Within PBE, the (1 0 0) face of NiPt (space group C2/m, no. 12) (slab thickness = 17.4 Å) is found to have a surface energy σ of 1.7 J/m2. Within PBE, the (1 1 0) face of VN (space group F-43m, no. 216) (slab thickness = 10.8 Å) is found to have a surface energy σ of 1.4 J/m2. Within PBE, the (10-10) face of MoN (space group P63/mmc, no. 194) (slab thickness = 7.4 Å) (remark: doubtful: it includes the strain energy of another functional's geometry) is found to have a surface energy σ of 2.1 J/m2. The (010) surface of InTe (space group C2/m) (6.7 Å film) was studied in PBEsol, where its surface energy σ equals 0.5 J/m2. The (0 1 0) face of Cu2SnS3 (space group Cc, no. 9) (slab thickness = 5.7 Å) was studied in PBEsol, where its surface energy σ equals 0.5 J/m2. Within LDA, the (0 1 0) face of orthorhombic NiGe (slab thickness = 5.1 Å) is found to have a surface energy σ of 1.8 J/m2. The (10-10) face of AuCuSn2 (space group P-3m1, no. 164) (slab thickness = 3.7 Å) was studied in PBEsol (remark: doubtful: it includes the strain energy of another functional's geometry), where its surface energy σ equals 0.8 J/m2. Within PET-OMAD-S (machine-learned potential), the (1 0 0) face of Ca2Au2Pb (space group P4/mbm, no. 127) (slab thickness = 11.9 Å) is found to have a surface energy σ of 0.8 J/m2. Within PBE, the (1 1 0) face of NaPb (space group P4/mmm, no. 123) (slab thickness = 7.1 Å) (remark: doubtful: it includes the strain energy of another functional's geometry) is found to have a surface energy σ of 0.4 J/m2. Within PBE, the (11-20) face of Nb2MoCN2 (space group P-6m2, no. 187) (slab thickness = 4.4 Å) is found to have a surface energy σ of 2.6 J/m2. The (11-20) face of MnCo (space group P-6m2, no. 187) (slab thickness = 4.9 Å) was studied in PET-OMat-S (machine-learned potential), where its surface energy σ equals 2.8 J/m2. Within WC, the (1 0 0) face of Co2Al5 (space group C2/m, no. 12) (slab thickness = 12.6 Å) (remark: doubtful: it includes the strain energy of another functional's geometry) is found to have a surface energy σ of 1.8 J/m2.